Simulation summary

Task: estimate the r²SCAN+rVV10 result for the band of the antisymmetric N-C stretch of CH3 bonded to N (mixed with the rock of CH3 bonded to N; the lower in wavenumber of 2 such; one mode per cell) at the reacting site before the step O-Hf(C5H5)(NMe2)2* → O-HfH(C5H5)(NMe2)* + MeN=CH2 (earlier: HfCp(NMe2)3 binds at O-H and loses NMe2 as HNMe2) on SiO₂(101) (α-cristobalite, 4.9 single silanols/nm²) (1.6 nm² supercell) (remark: not checked against measurements).
Answer: infrared band strength per cell for out-of-plane polarisation 4.5 km/mol